Simulation summary

| Crystal | Symmetry | System | Method | Remark | Result |
|---|---|---|---|---|---|
| Zn in place of one Ir atom 0.6 Å below the Si-terminated IrSi(011) surface | - | axes b < a < c | BEEF-vdW on rescaled rev-vdW-DF2 geometries | the same calculation in rev-vdW-DF2 missed its lab check on pure metals; reference state: a whole plane shifted sideways, so it may depend on the slab's size | segregation energy ΔE_seg referenced to a like site 3.5 Å beneath the surface (negative values favour this site) -0.22 eV |
| cubic rhodium (Rh) | Fm-3m | Co substituting for Rh at the unstable stacking fault for 1/6[11-2] slip on (111) | r2SCAN meta-GGA | not checked against measurements | E_seg at the site nearest the fault plane, negative for binding -0.060 eV; change in fault energy per 1% of sites, estimated for a dilute random solid solution -5.0 mJ/m² |
| Cu | Fm-3m | Re on Cu's site at the coherent twin boundary on (111) | r2SCAN meta-GGA | not checked against measurements | E_seg at the site nearest the fault plane, negative for binding 0.070 eV; segregation energy at the lowest-energy site near the fault (negative = bound) -0.017 eV |
| AlN | P63mc | Be on Al's site at the prismatic stacking fault on (11-20), with a shift of 1/2[1-101], charge -1 | r2SCAN meta-GGA | not checked against measurements | E_seg at the site nearest the fault plane, negative for binding -0.157 eV |